- β-(InₓGa₁₋ₓ)₂O₃ (x = 0.125)/β-(AlₓGa₁₋ₓ)₂O₃ (x = 0.125) heterostructure, (001) orientation, at the in-plane lattice constant of β-Al₀.₂₅Ga₁.₇₅O₃: a dielectric-dependent hybrid + spin-orbit coupling (remark: this method failed a lab check: barrier for holes) hole barrier from the first layer into the second 0.00374 eV
- β-(InₓGa₁₋ₓ)₂O₃ (x = 0.125)/β-AlInₓGa₁₋ₓO₃ (x = 0.5) heterostructure, (010) orientation, at the in-plane lattice constant of β-Al₀.₅In₀.₅GaO₃: a dielectric-dependent hybrid + spin-orbit coupling (remark: this method failed a lab check: barrier for holes) hole barrier from the first layer into the second 0.0372 eV
- PbZrO₃/KTaO₃ heterostructure, (001) orientation, at the in-plane lattice constant of Sr₀.₅Pb₀.₅Hf₀.₅Sn₀.₅O₃: a dielectric-dependent hybrid + spin-orbit coupling hole barrier from the first layer into the second 0.783 eV, calculated first layer's gap 3.50 eV, calculated second layer's gap 3.59 eV
- β-AlGaO₃/β-(AlₓGa₁₋ₓ)₂O₃ (x = 0.125) heterostructure, (2̄01) orientation, at the in-plane lattice constant of β-AlGaO₃: a dielectric-dependent hybrid + spin-orbit coupling (remark: this method failed a lab check: barrier for holes) hole barrier from the first layer into the second -0.201 eV
- β-Al₁.₂₅In₀.₂₅Ga₀.₅O₃/β-(AlₓGa₁₋ₓ)₂O₃ (x = 0.375) heterostructure, (001) orientation, at the in-plane lattice constant of β-Ga₂O₃: a dielectric-dependent hybrid + spin-orbit coupling (remark: this method failed a lab check: barrier for holes) hole barrier from the first layer into the second -0.194 eV
- MgS₁₋ₓSeₓ (x = 0.875)/InP heterostructure, (110) orientation, at the in-plane lattice constant of InP: HSE06 + spin-orbit coupling hole barrier from the first layer into the second -1.44 eV, calculated first layer's gap 3.57 eV, calculated second layer's gap 1.38 eV
- AlₓGa₁₋ₓN (x = 0.375)/AlN heterostructure, (0001) orientation, at the in-plane lattice constant of AlN: HSE06 + spin-orbit coupling (remark: this method failed a lab check: barrier for holes) hole barrier from the first layer into the second 0.536 eV
- β-Al₀.₇₅In₀.₅Ga₀.₇₅O₃/β-Ga₂O₃ heterostructure, (001) orientation, at the in-plane lattice constant of β-Al₀.₅Ga₁.₅O₃: a dielectric-dependent hybrid + spin-orbit coupling (remark: this method failed a lab check: barrier for holes) hole barrier from the first layer into the second 0.154 eV
- AlₓGa₁₋ₓN (x = 0.5625)/AlₓGa₁₋ₓN (x = 0.3125) heterostructure, (0001) orientation, at the in-plane lattice constant of GaN: HSE06 + spin-orbit coupling (remark: this method failed a lab check: barrier for holes) hole barrier from the first layer into the second -0.0909 eV
- AlₓGa₁₋ₓN (x = 0.375)/AlN heterostructure, (0001) orientation, at the in-plane lattice constant of GaN: HSE06 + spin-orbit coupling (remark: this method failed a lab check: barrier for holes) hole barrier from the first layer into the second 0.259 eV
- AlₓGa₁₋ₓN (x = 0.1875)/In₀.₁₈₇₅Al₀.₀₆₂₅Ga₀.₇₅N heterostructure, (101̄0) orientation, at the in-plane lattice constant of Al₀.₁₈₇₅Ga₀.₈₁₂₅N: HSE06 + spin-orbit coupling (remark: this method failed a lab check: barrier for holes) hole barrier from the first layer into the second -0.279 eV
- BiYO₃/SrₓPb₁₋ₓHfO₃ (x = 0.5) heterostructure, (001) orientation, at the in-plane lattice constant of Sr₀.₅Pb₀.₅HfO₃: a dielectric-dependent hybrid + spin-orbit coupling hole barrier from the first layer into the second 0.242 eV, calculated first layer's gap 3.59 eV, calculated second layer's gap 4.27 eV
- β-Al0.5Ga1.5O3/β-Al1.25In0.5Ga0.25O3 on β-Ga2O3(010): a dielectric-dependent hybrid + spin-orbit coupling (remark: this method failed a lab check: barrier for holes) hole barrier from the first layer into the second 0.213 eV
- Zn0.5Mg0.5S/GaP on GaP(110): HSE06 + spin-orbit coupling hole barrier from the first layer into the second -1.54 eV, calculated first layer's gap 3.89 eV, calculated second layer's gap 2.22 eV
- AlₓGa₁₋ₓAs (x = 0.9375)/Ge heterostructure, (110) orientation, at the in-plane lattice constant of GaAs: HSE06 + spin-orbit coupling hole barrier from the first layer into the second -1.21 eV, calculated first layer's gap 1.96 eV, calculated second layer's gap 0.711 eV
- GaN/In₀.₀₆₂₅Al₀.₁₈₇₅Ga₀.₇₅N heterostructure, (0001) orientation, at the in-plane lattice constant of In₀.₀₆₂₅Al₀.₉₃₇₅N: HSE06 + spin-orbit coupling (remark: this method failed a lab check: barrier for holes) hole barrier from the first layer into the second 0.0462 eV
- Sr0.5Pb0.5HfO3/PbTiO3 on PrScO3(001): a dielectric-dependent hybrid + spin-orbit coupling hole barrier from the first layer into the second -0.284 eV, calculated first layer's gap 4.15 eV, calculated second layer's gap 2.30 eV
- Si₁₋ₓGeₓ (x = 0.90625)/Zn₀.₇₅Mg₀.₂₅S₀.₅Se₀.₃₁₂₅Te₀.₁₈₇₅ heterostructure, (110) orientation, at the in-plane lattice constant of GaAs: HSE06 + spin-orbit coupling hole barrier from the first layer into the second 1.61 eV, calculated first layer's gap 0.745 eV, calculated second layer's gap 2.48 eV
- InₓGa₁₋ₓN (x = 0.25)/GaN heterostructure, (0001) orientation, at the in-plane lattice constant of GaN: HSE06 + spin-orbit coupling (remark: this method failed a lab check: barrier for holes) hole barrier from the first layer into the second 0.271 eV
- La₀.₅Bi₀.₅Sc₀.₇₅In₀.₂₅O₃/BaSnₓTi₁₋ₓO₃ (x = 0.25) heterostructure, (001) orientation, at the in-plane lattice constant of NdScO₃: a dielectric-dependent hybrid + spin-orbit coupling hole barrier from the first layer into the second 0.881 eV, calculated first layer's gap 3.93 eV, calculated second layer's gap 3.49 eV
- CdS₀.₂₅Se₀.₄₃₇₅Te₀.₃₁₂₅/In₀.₇₅Al₀.₂₅As₀.₇₅Sb₀.₂₅ heterostructure, (110) orientation, at the in-plane lattice constant of GaSb: HSE06 + spin-orbit coupling hole barrier from the first layer into the second -0.615 eV, calculated first layer's gap 1.17 eV, calculated second layer's gap 0.515 eV
- InₓGa₁₋ₓN (x = 0.125)/InₓAl₁₋ₓN (x = 0.375) heterostructure, (101̄0) orientation, at the in-plane lattice constant of ZnO: HSE06 + spin-orbit coupling (remark: this method failed a lab check: barrier for holes) hole barrier from the first layer into the second 0.129 eV
- β-AlGaO₃/β-(AlₓGa₁₋ₓ)₂O₃ (x = 0.625) heterostructure, (010) orientation, at the in-plane lattice constant of β-AlGaO₃: a dielectric-dependent hybrid + spin-orbit coupling (remark: this method failed a lab check: barrier for holes) hole barrier from the first layer into the second 0.0637 eV
- SrTiO3/KNbO3 on KNbO3(001): a dielectric-dependent hybrid + spin-orbit coupling hole barrier from the first layer into the second 0.169 eV, calculated first layer's gap 3.36 eV, calculated second layer's gap 2.89 eV
- AlₓGa₁₋ₓN (x = 0.1875)/In₀.₁₂₅Al₀.₃₇₅Ga₀.₅N heterostructure, (101̄0) orientation, at the in-plane lattice constant of Al₀.₁₈₇₅Ga₀.₈₁₂₅N: HSE06 + spin-orbit coupling (remark: this method failed a lab check: barrier for holes) hole barrier from the first layer into the second -0.107 eV
- NaTaO3/KTaO3 on SrTiO3(001): a dielectric-dependent hybrid + spin-orbit coupling hole barrier from the first layer into the second -0.120 eV, calculated first layer's gap 4.45 eV, calculated second layer's gap 3.85 eV
- AlₓGa₁₋ₓN (x = 0.875)/AlₓGa₁₋ₓN (x = 0.625) heterostructure, (0001) orientation, at the in-plane lattice constant of GaN: HSE06 + spin-orbit coupling (remark: this method failed a lab check: barrier for holes) hole barrier from the first layer into the second -0.125 eV
- SrTiO₃/KTaO₃ heterostructure, (001) orientation, at the in-plane lattice constant of SrTiO₃: a dielectric-dependent hybrid + spin-orbit coupling hole barrier from the first layer into the second 0.529 eV, calculated first layer's gap 3.45 eV, calculated second layer's gap 3.85 eV
- β-Al0.5In0.25Ga1.25O3/β-In0.25Ga1.75O3 on β-In0.25Ga1.75O3(001): a dielectric-dependent hybrid + spin-orbit coupling (remark: this method failed a lab check: barrier for holes) hole barrier from the first layer into the second 0.0855 eV
- LaGaₓSc₁₋ₓO₃ (x = 0.75)/K₀.₅Ag₀.₅Nb₀.₇₅Sb₀.₂₅O₃ heterostructure, (001) orientation, at the in-plane lattice constant of KTaO₃: a dielectric-dependent hybrid + spin-orbit coupling hole barrier from the first layer into the second -0.129 eV, calculated first layer's gap 6.32 eV, calculated second layer's gap 2.96 eV
- AgNbO₃/BiGaₓSc₁₋ₓO₃ (x = 0.5) heterostructure, (001) orientation, at the in-plane lattice constant of BiGa₀.₅Sc₀.₅O₃: a dielectric-dependent hybrid + spin-orbit coupling hole barrier from the first layer into the second -0.0135 eV, calculated first layer's gap 2.27 eV, calculated second layer's gap 3.28 eV
- Hg0.25Mg0.75Se0.75Te0.25/In0.1875Al0.8125As0.375Sb0.625 on GaSb(110): HSE06 + spin-orbit coupling hole barrier from the first layer into the second -1.19 eV, calculated first layer's gap 1.83 eV, calculated second layer's gap 1.45 eV